| Crystal | Space group | Functional | Remark | Result | lab value |
|---|---|---|---|---|---|
| MnF4 (manganese(IV) fluoride) | Cmce | r2SCAN+U+rVV10 | - | Curie Weiss temperature -36 K | MnF4 (amorphous): Curie-Weiss temperature = -10 K (90 to 295 K, magnetic susceptibility) |
| Tm6TeO12 | R-3 | DFT-r2SCAN | 4f levels left out | energy above hull 0.0 meV/atom; density 9.06 g/cm³; formation energy with spin-orbit coupling -3.492 eV/atom | - |